| Compound | Case | Method | Remark | P 2p3/2 core-level binding energy (CLBE, Fermi-level reference, aligned to one measured peak) [eV] |
|---|---|---|---|---|
| adsorbate-free Cu (111) facet | P atom (bonded to O and 3 Cl) of intact adsorbed POCl3, coverage 1.14 per nm² | r2SCAN ΔSCF on r2SCAN+rVV10 geometries | its lab check passed, but had no case like this; at best metastable, as a reacted form is lower | 133.71 |